Q: What does BEEF-vdW on rev-vdW-DF2 geometries give for an ordered monolayer of the carboxylic acid C5H10O2 (R-COOH → RCOO* + ½ H2, R = butyl) on pristine Al(111) (remark: not checked against measurements; a thicker slab binds a little more weakly; a small difference, which magnifies errors)?
A: The energy change per molecule added on taking the packing density from 3.63 to 4.15 per nm² (negative if energy is released) is -2.3 eV and the energy change per molecule added on taking the packing density from 4.15 to 4.84 per nm² (negative if energy is released) is -1.7 eV.